First-principles data

compound, space group, functional, random-phase approximation (RPA) energy referenced to the alternative crystal structure [meV per atom]
3R-WS2, R3m, the RPA on two polymorphs (on r2SCAN's orbitals), 10
GeSe, Cmcm, the RPA on two polymorphs (on r2SCAN's orbitals), 75
ZrTaC2, I41/amd, the RPA on two polymorphs (on r2SCAN's orbitals), 33